AgPo2I (P2_1/c) was studied in r2SCAN+rVV10, where its atomic volume equals 35.0 Å³ per atom. Within r2SCAN, In2Ge3Te3O18 (P321) is found to have a calculated density of 6.03 g/cm³, a ΔE vs. competing phases of 43 meV per atom and a cohesive energy (E_coh) of 4.28 eV atom⁻¹.